Computed values

BEEF-vdW on rev-vdW-DF2 geometries run on bare (111)-oriented gold surface, ordered monolayer of the amine C8H19N (R-NH2 → RNH2*, R = octyl), 5.49 molecules/nm², 2 per cell (remark: not checked against measurements; without the herringbone reconstruction; not every molecule is bonded to the surface) finished: monolayer formation energy per molecule from the uncoated substrate and the vapor (negative values favorable) = -0.67 eV
HISS run on α-aluminium oxide, vanadium dopant on an Al site, net spin moment: 0 μB for charge +2, 1 μB for charge +1 finished: total mass-weighted distortion ΔQ (+2/+1) = 1.31 amu^½ Å, maximum atomic displacement between charge states +2 and +1 = 0.13 Å
transition-state theory with Eckart tunneling on ωB97M-V//ωB97X-D3(BJ) run on gas-phase abstraction reaction of SiHCl3 with GeH3 to give SiHCl2 and GeH3Cl finished: decadic logarithm of the fraction of reactive collisions in the infinite-pressure limit at 100 °C = -16.6, decadic logarithm of the fraction of reactive collisions in the infinite-pressure limit at 200 °C = -13.8, decadic logarithm of the fraction of reactive collisions in the infinite-pressure limit at 300 °C = -11.9, decadic logarithm of the fraction of reactive collisions in the infinite-pressure limit at 400 °C = -10.6
rev-vdW-DF2//r2SCAN+rVV10 run on CuCl(110), reaction Cu(en)* + Cl* → Cu vacancy + CuCl(en)(g) (en = ethylenediamine) at a top Cu atom (originally bonded to 3 Cl), 1.60 nm² cell (remark: not checked against measurements; the whole slab distorted, so it may not be the real surface) finished: desorption energy of the volatile etch product = 2.26 eV
binary-encounter-Bethe (BEB) theory on Hartree-Fock orbitals with an ωB97M-V threshold run on gaseous Fe(CO), name: carbonyliron (remark: not checked against measurements; a ground state's spin is unsure) finished: electron-impact ionisation rate coefficient for Maxwellian electrons at kT = 2 eV = 1.4e-15 m³/s, electron-impact ionisation rate coefficient for Maxwellian electrons at kT = 3 eV = 5.4e-15 m³/s, electron-impact ionisation rate coefficient for Maxwellian electrons at kT = 5 eV = 1.9e-14 m³/s
harmonic transition-state theory on RPBE//rev-vdW-DF2 run on the reaction Mo(CH2CHCH2)4* → Mo(CH2CHCH2)3* + CH2CHCH2* on Mo(110) precovered with 11.4 O per nm², 1.75 nm² cell (remark: the layer has a lower arrangement that the search missed; may be too fast, as any rise to the separated fragments isn't counted; the reactant is unbound in this method, so this means little) finished: log10 of the rate constant of the forward reaction in s⁻¹ at 200 °C = -17.3, log10 of the rate constant of the forward reaction in s⁻¹ at 300 °C = -12.2, log10 of the rate constant of the forward reaction in s⁻¹ at 400 °C = -8.5
r2SCAN+rVV10 run on a shorted capacitor of wurtzite Al0.86Sc0.14N (0001) between Ta(111) electrodes, 8 cation planes thick, ordered alloy with zigzag chains of the rarer cation, bcc Ta strained to fit the film, abrupt single-domain model (remark: the same calculation in HSE06 missed its lab check; an electrode reconstructed) finished: electron injection barrier at the electrode from which the polarization points away = 1.64 eV, electron Schottky barrier height with polarization pointing toward the interface = 1.58 eV, hole SBH at the interface on the tail side of the polarization vector = 2.12 eV, depth of the valence-band maximum below the electrode Fermi level (P toward the interface) = 2.18 eV
LC-ωPBE-D3(BJ)/SMD//B3LYP-D4 run on aqueous cleavage of the Si-N bond of Si(SiH3)3-NHSiH3 (a cluster model of silicon-rich nitride) by HF with H3O⁺, reactants plus 3 explicit H2O, preformed etchant complex conc. 1 M, associative mechanism (remark: this method missed its lab check; no saddle was found, so a constrained structure stands in for it) finished: ΔG of TS2 vs. separated reactants (Si–N cleavage, 25 °C) = 10.6 kJ/mol